Calculated properties

We ran r2SCAN+rVV10 on a Pca2_1 ZrO2 (011) slab in vacuum (8 cation layers) (P along c, adsorption of 2 OH⁻ on the P+ surface and 2 H⁺ on the P− surface per 38 Å²) (remark: not checked against measurements; includes the effect of the field from its faces' net charge) and found that its excess normal force per unit width per face along the 5.27 Å cell edge (positive in tension) is -1.56 N/m, its excess stress per surface transverse to the 5.27 Å cell edge (positive values tensile) is 3.50 N/m and its absolute excess shear stress per surface along the 5.27 Å lattice vector is 0.18 N/m.